{"formula": "gallium antimonide GaSb", "sg": "F-43m, No. 216", "case": "substitutional Si on the Sb sublattice at an anti-phase boundary on (110), q = -1", "xc": "PBEsol on rescaled r²SCAN geometries (VASP)", "remark": "not checked against measurements", "segregation energy at the site closest to the fault plane (negative = bound) [eV]": -0.111}
{"formula": "aluminum nitride AlN", "sg": "P63mc, No. 186", "case": "Ge_N at the (0001) I1 stacking fault, q = -1", "xc": "PBEsol on r²SCAN geometries", "remark": "not checked against measurements", "dopant segregation energy at the site closest to the fault plane, taken from the side of the polar fault with the lower dopant energy, negative values meaning segregation is favored [eV]": -0.197}
{"formula": "indium arsenide InAs", "sg": "F-43m, No. 216", "case": "As-site Si at the (111) ISF, q = -1", "xc": "HSE06 on r²SCAN geometries (VASP)", "remark": "not checked against measurements; uncertain by about 0.005 eV from the potential step across the fault", "dopant segregation energy at the site closest to the fault plane, taken from the side of the polar fault with the lower dopant energy, negative values meaning segregation is favored [eV]": 0.029, "dopant segregation energy at the most favorable site near the fault, taken from the side of the polar fault with the lower dopant energy, negative values meaning segregation is favored [eV]": 0.006}
{"formula": "Ir", "sg": "Fm-3m, No. 225", "case": "chromium on the iridium sublattice at the γ_us configuration for (111) slip by 1/6[11-2]", "xc": "PBEsol on r²SCAN geometries", "remark": "not checked against measurements; this method finds another magnetic state", "segregation energy at the site closest to the fault plane (negative = bound) [eV]": 0.117, "minimum segregation energy among sites near the fault, negative if attractive [eV]": -0.118}